Computed values

| Crystal | Space group | Case | Theory | Remark | Result |
|---|---|---|---|---|---|
| the gas-phase reaction AsH2Me → AsH + CH4 | - | - | PBE0-D3(BJ) | - | transition-state imaginary wavenumber (magnitude) 386 cm-1; d$_{TS}$(As-H), breaking bond 1.658 Å; d$_{TS}$(As-C), breaking bond 2.321 Å; interatomic distance between carbon and hydrogen in the transition state, for the bond that forms 1.275 Å |
| shorted FeCAP made of (001)-oriented Pca21 Hf$_{0.5}$Zr$_{0.5}$O$_{2}$ and Mo(110) electrodes | - | 8 cation planes thick, ordered alloy, bcc Mo strained to fit the film, abrupt single-domain model, polarization counted from cubic fluorite, with 1 O added for each outermost cation at its top interface, polarized away from the top interface | TASK on r2SCAN+rVV10 geometries | not checked against measurements | Φ$_{n}$(top interface) − Φ$_{n}$(stoichiometric top interface) 0.42 eV |
| θ-CuAl2 | I4/mcm | S on Al's site | GGA-PBEsol | not checked against measurements | lowest principal value of the force dipole tensor (positive when it dilates the crystal) -2.2 eV; intermediate eigenvalue of the elastic dipole tensor (positive for lattice expansion) -1.4 eV; highest principal component of the elastic dipole tensor, P$_{max}$ (positive for expansion of the host) 3.3 eV |
| Al$_{7}$InN$_{8}$ | Cm | substitutional Ru impurity at the Al site, an ordered alloy, on the 4b site with 4 N neighbours at a mean 1.90 Å | r²SCAN | this charge state isn't settled | Bader charge on Ru for defect charge state q = -1 0.72 e |
| Ge | Fd-3m | in shear on (111) along [11-2], other stresses relaxed | RPBE | the same calculation in r2SCAN missed its lab check | theoretical shear strength at the first true-stress peak 4.96 GPa |
| rhodium (111) substrate carrying an adsorbed layer of atomic zinc | - | 1.01 nm² cell | r2SCAN+rVV10//rev-vdW-DF2 | not checked against measurements; the slab's lower magnetic state isn't used | mean energy of adsorption per adsorbed species at 1.0 nm⁻² (more negative = stronger binding, zero = unbound) -2.13 eV; mean energy of adsorption per adsorbed species at 15.9 nm⁻² (more negative = stronger binding, zero = unbound) -2.58 eV; mean energy of adsorption per adsorbed species at 18.9 nm⁻² (more negative = stronger binding, zero = unbound) -2.26 eV |
| low-density amorphous structure of InGaZnO$_{4}$ at 4.75 grams per cubic centimetre | - | O atom (bonded to 2 In and 1 Zn; 3.94 Å from the defect) at interstitial H (charge -1; as H on metal; nearest metals Ga at 1.7 Å, Zn at 1.7 Å, Zn at 3.4 Å, In at 3.6 Å and Zn at 3.6 Å) | r²SCAN | not checked against measurements; a learned potential made the glass; usually not the lowest form at this charge; without the cell's charged background, about 0.2 eV higher per unit of positive charge; with the core hole its sign may differ | initial-state contribution to the O 1s binding energy shift from the average over O atoms in the defect-free film -0.73 eV; change in the atom's initial-state O 1s binding energy on introducing the defect -0.08 eV |
| the gas-phase dissociative electron attachment e⁻ + CH3CF2 → CH2=CF2 + H⁻ | - | parent molecule: 1,1-difluoroethyl radical | B2GP-PLYP-D3(BJ)//ωB97X-D3(BJ) | not checked against measurements | thermochemical threshold at 0 K 1.18 eV |
| an adatom of H on free-standing monolayer WS2 (2H) under 2% biaxial compression | - | - | rev-vdW-DF2 | not checked against measurements | neutral-state formation energy with gaseous H$_{2}$ as the reference phase 1.89 eV |
| gas-phase ion-pair formation e⁻ + GaMe(NMe2)2 → Ga(NMe2)2⁺ + CH3⁻ + e⁻ | - | - | B2GP-PLYP-D3(BJ)//ωB97X-D3(BJ) | not checked against measurements | thermochemical threshold at 0 K 9.42 eV |
| amorphous oxide with a metal composition of In:Ga:Zn = 1:3:2 | - | Ga atom (bonded to 4 O at 1.82 to 1.92 Å), defect-free, quenched sample 2 | LAK on r2SCAN geometries | such values missed their lab check; a learned potential made the glass | NQCC C_Q for Ga-71 -10.6 MHz |
| alpha-Al$_{2}$O$_{3}$ | R-3c | defect pair of a substitutional Si impurity at the Al site and the Al vacancy, charge -2, C3 symmetry, atom: the defect's Si, with 6 O as neighbours | PBEsol at r2SCAN's lattice | - | Einstein frequency along the stiffest axis (all other atoms fixed) 525 cm-1 |